According to r2SCAN+rVV10 with HSE06 band edges, TaMoN(001) [P4/nmm] on a ZrO₂(001) [P4₂/nmc] substrate (remark: this method failed a lab check: a barrier's change between two metals on one substrate) has an n-type Schottky barrier of 0.669 eV and a p-type Schottky barrier of 5.02 eV.